When ZrGaAl2 (I4/mmm) is calculated with DFT (r2SCAN), the G is 87 GPa and the modulus of elasticity in tension is 207 GPa.
When Sc3CaO5 (#63) is calculated with DFT (r2SCAN), the G is 90 GPa and the modulus of elasticity in tension is 228 GPa.